Calculated properties

formula	symmetry	case	functional	density of states within about 0.4 eV of the Fermi level [states/eV per atom]
NbPt6In	#123	Ta on the Nb site (TaNb), on 1 of 4 sublattice sites	HSE06 hybrid DFT	0.187
Zr2Pd2Cu2GaAl	#115	-	TM	0.415